oxygen-deficient wurtzite ZnO (4.17% of O sites vacant, no charge compensation), stress-free, Zn48O46 cell
functional: LDA
remark: not checked against measurements
longitudinal sound speed along c at open circuit: 6.25 km/s

Sc-doped wurtzite GaN with Sc on 25% of cation sites, filling adjacent (0001) planes one after another, stress-free, Ga36Sc12N48 cell
functional: LDA
remark: not checked against measurements
longitudinal sound speed along c at open circuit: 7.77 km/s

wurtzite AlN with Zn on 8.33% of the cation sites and Ti on 8.33% of the cation sites, (0001) film at -3% biaxial strain, one quasi-random Al40Zn4Ti4N48 cell
functional: PBEsol
remark: not checked against measurements
longitudinal sound speed along c at open circuit: 10.40 km/s

Hf-doped wurtzite Al₀.₇₅Sc₀.₂₅N with Hf on 6.25% of cation sites and charge-compensating vacancies on 2.08% of cation sites, (0001) film at 0% biaxial strain, one quasi-random Al32Sc12Hf3N48 cell
functional: r2SCAN
remark: not checked against measurements
longitudinal sound speed along c at open circuit: 8.32 km/s

wurtzite-structure GaN containing 2.08 at.% lithium and 4.17 at.% hafnium relative to total cations, stress-free, one quasi-random Ga45Hf2LiN48 cell
functional: PBEsol
remark: not checked against measurements
longitudinal sound speed along c at open circuit: 7.49 km/s

wurtzite-structure AlN containing 4.17 at.% zinc and 4.17 at.% germanium relative to total cations, stress-free, one quasi-random Al44Zn2Ge2N48 cell
functional: PBEsol
longitudinal sound speed along c at open circuit: 10.42 km/s

wurtzite ZnO doped with 25% Cd on the cation sites, stress-free, one quasi-random Zn36Cd12O48 cell
functional: r2SCAN
remark: not checked against measurements
longitudinal sound speed along c at open circuit: 5.81 km/s

wurtzite Al₀.₆₇Sc₀.₃₃N doped with 16.7% Lu on the cation sites, stress-free, one quasi-random Al24Sc16Lu8N48 cell
functional: r2SCAN
longitudinal sound speed along c at open circuit: 6.87 km/s